{"formula": "HfZr2N3", "sg": "P-6m2", "case": "neutral Zr vacancy (site 3 of 3), 48-atom cell, from the pure elements", "xc": "DFT (PBEsol)", "remark": "doubtful", "defect formation energy [eV]": 4.5}
{"formula": "NbN", "sg": "I41md", "case": "(110) surface, 5.1 Å film", "xc": "HSE06 hybrid DFT", "calculated direct gap E_g,dir [eV]": 0.650}
{"formula": "Pt5PdZn4", "sg": "P4/mmm", "xc": "DFT (PBEsol)", "density of states within about 0.2 eV of the Fermi energy [states/eV per atom]": 0.428, "Voigt–Reuss–Hill shear modulus [GPa]": 74.39, "VRH Young's modulus [GPa]": 199.7, "elastic stiffness constant C11 [GPa]": 349.0, "elastic stiffness constant C12 [GPa]": 114.8, "elastic stiffness constant C13 [GPa]": 181.2}
{"formula": "AgAl6", "sg": "R-3m", "xc": "DFT (PBEsol)", "density of states within about 0.4 eV of the Fermi energy [states/eV per atom]": 0.339}